Computed values

[PET-OMat-S (machine-learned potential)] 1T-NbSe₂, Ni replacing Nb (Ni_Nb), 1 out of 9 (remark: doubtful: it includes the strain energy of another functional's geometry): substitution energy E_sub = 2.3 eV
[r²SCAN] Ca₄IrO₆ [R3̄c], In replacing Ir (In_Ir), 1 out of 4: substitution energy E_sub = -1.3 eV
[r²SCAN] RbTe [P-62m], Bi substituting for Te (site 2 of 2), 1 in 18: substitution energy E_sub = 1.6 eV
[GGA-PBEsol] Ti₄Pt₃ [R3̄], Hf replacing Ti (Hf_Ti) (site 2 of 3), 1 out of 16: substitution energy E_sub = 0.1 eV
[SevenNet-l3i5 (machine-learned potential)] rock salt SrO, Lu replacing Sr (Lu_Sr), 1 out of 16: substitution energy E_sub = -1.1 eV
[TM] Mg₂ScPd₂ [P3̄m1], Cu replacing Mg (Cu_Mg), 1 out of 12 (remark: doubtful: it includes the strain energy of another functional's geometry): substitution energy E_sub = 0.9 eV
[PET-OMat-S (machine-learned potential)] SnSi₅Ge₆ [P2], As replacing Ge (As_Ge) (next to 3 Si and 1 Sn), 1 out of 12: substitution energy E_sub = 0.2 eV
[r²SCAN] CaLaPd5P2 [P4/mmm], Sr substituting for La, 1 in 4: substitution energy E_sub = 0.8 eV
[HSE06] Pd6Ge2As [P31m], Pb substituting for Ge, 1 in 12: substitution energy E_sub = 0.9 eV
[BEEF-vdW] Cu₂SiTe₄ [P4̄2m], Al replacing Cu (Al_Cu), 1 out of 8 (remark: doubtful: it includes the strain energy of another functional's geometry): substitution energy E_sub = -1.2 eV
[GGA-PBEsol] beta-Sr2SiO4 [P21/c], Cu substituting for Si, 1 in 4: substitution energy E_sub = 9.8 eV
[GGA-PBEsol] Sr₉In₃O₂ [P3̄m1], Ca replacing Sr (Ca_Sr) (12-fold site), 1 out of 18: substitution energy E_sub = -0.1 eV